Formula & Space group & Case & Method & Result \\
\hline
CuIn₃P₂Se₂ & P4̄m2 & - & HSE & calculated bandgap 0.87 eV \\
ordered Mg₀.₁₂₅Cd₀.₈₇₅S₀.₁₂₅Se₀.₈₇₅ & P3m1 & - & r²SCAN & formation energy from the elements -0.86 eV atom⁻¹ \\
GaHfIr₂ & I4/mmm & - & HSE & mean density of states in a window of roughly ±0.2 eV centred on E_F 0.172 states/eV per atom; mean Fermi speed 10.85 10⁵ m/s \\
Mg₂Pd₂Sc & C2/m & - & DFT-LDA & formation energy from the elements -0.65 eV atom⁻¹ \\
SrCaZnBiAs & Cmc21 & - & r²SCAN & average distance between Bi and its 2 nearest neighbours 2.760 Å \\
ordered In₀.₇₅Al₀.₂₅P₀.₅Sb₀.₅ & Pmm2 & - & PET-OMat-S+D3(BJ) (machine-learned potential) & Voigt–Reuss–Hill shear modulus 24.65 GPa; aggregate Young's modulus Y (VRH) 64.27 GPa; Poisson's ratio ν_H in the Hill approximation 0.303; empirically predicted hardness H_V 3.723 GPa; longitudinal sound velocity v_l (polycrystalline) 4.208 km s⁻¹; S-wave velocity of the polycrystalline material 2.235 km s⁻¹ \\
Mg₂NSc₆ & Fm3̄m & - & r²SCAN+rVV10 & formation energy from the elements -0.52 eV atom⁻¹ \\
As₂Fr₄Zn & R3̄m & constrained to the Fr₄ZnP₂ lattice & r²SCAN & lowest ω_opt(Γ) (< 0 if imaginary) 22.84 cm^-1 \\